Crystal, Case, Functional, Remark, Result
InGaZnO4 in a low-density amorphous state at 5.53 g/cm³, "O atom (neighbours Zn at 1.87 Å (which has 4 O), Zn at 1.89 Å (4 O), In at 2.12 Å (5 O); 2.62 Å from the defect) at interstitial H (charge 0; as H on metal; nearest metals Zn at 1.7 Å, In at 2.4 Å, Zn at 2.7 Å, Zn at 3.0 Å and Zn at 3.8 Å)", r2SCAN, a learned potential made the glass; the structure isn't a minimum in HSE06; this form is never the stable one in HSE06, integrated s spin density within the atom's PAW sphere 0.004 electrons; l = 1 projected spin population in the atom's PAW augmentation sphere 0.128 electrons
amorphous In-Ga-Zn-O (In:Ga:Zn = 1:2:1), "In atom (neighbours O at 2.08, 2.09, 2.15, 2.28 and 2.31 Å; H at 2.03 Å; nearest metal In at 3.05 Å; 2.03 Å from the defect) with the most spin in its sphere at an O vacancy holding two H (charge +1; as H2; the missing O was bonded to 2 In, 1 Ga and 1 Zn; nearest metals Zn at 2.3 Å, In at 2.3 Å, In at 2.5 Å, Ga at 2.5 Å and In at 3.3 Å)", HSE06 on r²SCAN geometries, a learned potential made the glass; this form is never the stable one in HSE06, integrated s spin density within the atom's PAW sphere 0.051 electrons; l = 1 projected spin population in the atom's PAW augmentation sphere 0.040 electrons; d-orbital spin population in the atom's PAW sphere 0.016 electrons
amorphous In-Zn-O with In:Zn = 2:1, "In atom (neighbours O at 2.06, 2.11, 2.12, 2.15 and 2.20 Å; nearest metal In at 3.13 Å; 2.78 Å from the defect) at interstitial H (charge 0; as H on metal; nearest metals Zn at 1.7 Å, Zn at 2.4 Å, In at 2.8 Å, In at 3.1 Å and Zn at 3.2 Å)", HSE06 on r²SCAN geometries, a learned potential made the glass; the structure isn't a minimum in HSE06; this form is never the stable one in HSE06, integrated s spin density within the atom's PAW sphere -0.002 electrons; l = 1 projected spin population in the atom's PAW augmentation sphere -0.002 electrons; d-orbital spin population in the atom's PAW sphere 0.000 electrons
amorphous In-Ga-Zn oxide (In:Ga:Zn = 5:1:6), "O atom (neighbours Ga at 1.89 Å (which has 3 O), Zn at 1.99 Å (4 O), Zn at 2.02 Å (4 O), Zn at 2.11 Å (4 O); 3.04 Å from the defect) at an O vacancy (charge +1; the missing O was bonded to 1 In, 1 Ga and 1 Zn; nearest metals Ga at 1.8 Å, Zn at 2.1 Å, In at 2.4 Å, Zn at 3.3 Å and Zn at 3.8 Å)", LAK on r²SCAN geometries, a learned potential made the glass; it may ionize in a larger cell; this form is never the stable one in HSE06, integrated s spin density within the atom's PAW sphere 0.007 electrons; l = 1 projected spin population in the atom's PAW augmentation sphere 0.060 electrons
amorphous In-Ga-Zn-O (In:Ga:Zn = 1:1:2), "H atom (neighbours Ga at 1.63 Å (which has 3 O), Zn at 1.90 Å (3 O); nearest O at 2.79 and 2.88 Å; H at 2.27 Å) at an O vacancy holding two H (charge +1; as two H on metals; the missing O was bonded to 1 Ga and 2 Zn; nearest metals Ga at 1.9 Å, Zn at 2.0 Å, Zn at 2.2 Å, Zn at 3.2 Å and Ga at 3.3 Å)", HSE06 on r²SCAN geometries, a learned potential made the glass; the structure isn't a minimum in HSE06; this form is never the stable one in HSE06, integrated s spin density within the atom's PAW sphere 0.022 electrons
Ga2O3 in the amorphous phase, "O atom (neighbours Ga at 1.91 Å (which has 5 O), Ga at 2.02 Å (6 O), Ga at 2.33 Å (5 O); H at 0.996 Å; 1.0 Å from the defect) at interstitial H (charge 0; as a hydroxyl; nearest metals Ga at 2.1 Å, Ga at 2.5 Å, Ga at 2.6 Å, Ga at 3.0 Å and Ga at 3.0 Å)", LAK on r²SCAN geometries, a learned potential made the glass; it may ionize in a larger cell; this form is never the stable one in HSE06, integrated s spin density within the atom's PAW sphere 0.013 electrons; l = 1 projected spin population in the atom's PAW augmentation sphere 0.063 electrons
amorphous In-Zn-O with In:Zn = 5:1, "H atom (neighbours Zn at 1.85 Å (which has 4 O); nearest O at 2.18 and 2.38 Å) with the most spin in its sphere at interstitial H (charge 0; as H on metal; nearest metals Zn at 1.9 Å, Zn at 2.8 Å, Zn at 3.0 Å, In at 3.0 Å and In at 3.1 Å)", HSE06 on r²SCAN geometries, a learned potential made the glass; this form is never the stable one in HSE06, integrated s spin density within the atom's PAW sphere 0.305 electrons
amorphous In-Ga-Zn oxide (In:Ga:Zn = 2:1:1), "In atom (neighbours O at 2.11, 2.13, 2.15, 2.28, 2.29 and 2.48 Å; H at 2.03 Å; nearest metal Zn at 2.87 Å; 2.03 Å from the defect) at an O vacancy holding one H (charge 0; as H on metal; the missing O was bonded to 3 In and 1 Zn; nearest metals In at 1.8 Å, Zn at 2.1 Å, In at 2.2 Å, In at 2.4 Å and Ga at 3.3 Å)", HSE06 on r²SCAN geometries, a learned potential made the glass; it may ionize in a larger cell; this form is never the stable one in HSE06, integrated s spin density within the atom's PAW sphere 0.003 electrons; l = 1 projected spin population in the atom's PAW augmentation sphere 0.007 electrons; d-orbital spin population in the atom's PAW sphere 0.004 electrons